Simulation summary

Compound, Symmetry, Case, Method, Remark, Result
CdI2, -, "sheet, -1% biaxial strain in its plane", HSE06@PBE, -, theoretical band gap 3.31 eV
V2H, C2/m, +3% biaxial strain in the (001) plane, r²SCAN, -, density of states within about 0.2 eV of the Fermi level 0.630 states/eV per atom; mean Fermi velocity 3.744 10⁵ m/s
Hf4Se4TeS3, -, ultrathin sheet, PET-MAD-S 1.6 (machine-learned potential), -, formation energy -1.56 eV per atom
Fe2OF3, No. 31, -, GGA-PBEsol, not the ground state; doubtful, magnetic moment 1.50 μB per atom
HfIn2BaO6, No. 123, -, r²SCAN+rVV10, -, hole mass (harmonic mean over directions) 0.746 m_e
Ru2Ta3, No. 123, -, GGA-PBE, -, density of states within about 0.2 eV of the Fermi level 0.953 states/eV per atom
HfZr2TiO8, I-42m, +0.5% uniaxial strain along [110], r²SCAN, -, "hole mass (harmonic mean over directions) 1.683 m_e; energy relative to the unstrained cell -0.034 meV/atom; uniaxial stress, positive in tension -0.214 GPa"
Pt6MgCaO8, No. 200, "(110) plane strained biaxially by +3%, remaining dimensions unchanged", GGA-PBE, -, "energy relative to the unstrained cell 24.44 meV/atom; mean in-plane stress, positive in tension 10.19 GPa"
BaAlSiH, P3m1, -1.6% biaxial strain in the (0001) plane, GGA-PBEsol, -, "energy relative to the unstrained cell 4.937 meV/atom; mean in-plane stress, positive in tension -2.492 GPa"
TiHfSr2O6, No. 25, -, GGA-PBEsol, -, electron effective mass 1.50 electron masses
Sn3HfS7Se, No. 6, "+2% [100] uniaxial strain, lateral dimensions fixed", PBE+D3(BJ), -, "energy relative to the unstrained cell 3.082 meV/atom; uniaxial stress, positive in tension 2.204 GPa"
Ge2SSe, No. 31, under 4.5 GPa pressure, optB88-vdW, -, volume 21.2 Å³ per atom
GaTaAs2Br2, Pm, at 1 GPa, HSE06@PBE, -, theoretical band gap 0.62 eV
In2Sc3N5, No. 139, -, optB86b-vdW, -, formation energy -1.22 eV per atom
ReSnS2Se2, No. 10, -, MS2, doubtful: it includes the strain energy of another functional's geometry, formation energy -0.19 eV per atom
PtTi3Si4, No. 6, "(001) plane strained biaxially by +2%, remaining dimensions unchanged", GGA-PBE, -, density of states within about 0.2 eV of the Fermi level 0.653 states/eV per atom